When CrZrNbN3 (I4mm, tetragonal) is calculated with r2SCAN (remark: doubtful), the orbital magnetic moment μL of the most magnetic species is -0.022 μB.
We ran r2SCAN on In5AlP5Sb (P3m1, trigonal) (-1% uniaxial deformation along [1-100]) and found that its strain energy is 0.545 meV atom⁻¹ and its uniaxial stress (tension positive) is -0.773 GPa.